Crystal; System; Method; Remark; Quadrupole coupling C_Q of ⁶⁷Zn [MHz]
amorphous InGaZnO4; Zn atom (bonded to 4 O at 1.91 to 1.99 Å), defect-free, quenched sample 1; HSE06 on r2SCAN geometries; "such values missed their lab check; a learned potential made the glass"; 22.3